Simulation summary

r²SCAN on HSE06 geometries gives a palladium-on-aluminum substitution in wurtzite AlN (charge 0, spin 3/2, about C3v symmetry, nucleus: Al with 4 N at 1.88 to 1.89 Å, 3.11 Å from the atom with the most spin, mean of 3 alike) (remark: the isotropic part lacks core polarization) an isotropic ²⁷Al hyperfine coupling a of -1.44 MHz and an axial ²⁷Al hyperfine coupling b (A∥ = a + 2b) of 0.45 MHz.